Simulation summary

r²SCAN gives a (100) slab of orthorhombic Rh₃Ga in No. 59 (t_film = 6.6 Å) a work function of 4.8 eV.